Computed values

CaYAl (P6<sub>3</sub>/mmc)
functional: r²SCAN
modulus of elasticity in shear: 34.5 GPa
modulus of elasticity in tension: 82.5 GPa
lateral contraction ratio ν: 0.19
density ρ: 3.14 g/cm³
bulk modulus −V(∂P/∂V): 44.4 GPa
universal anisotropy index A^U: 0.07

Y<sub>4</sub>Ir<sub>4</sub>Ga (C2/m)
functional: r²SCAN
modulus of elasticity in shear: 36.4 GPa
modulus of elasticity in tension: 99.4 GPa
lateral contraction ratio ν: 0.37
density ρ: 10.5 g/cm³
bulk modulus −V(∂P/∂V): 123 GPa
universal anisotropy index A^U: 0.52